(001)-oriented B1 CsCl surface, 3.4 Å film
functional: HSE
IP: 6.5 eV
lab value: CsCl (Pm-3m): ionisation energy 7.71 eV (photoelectric threshold)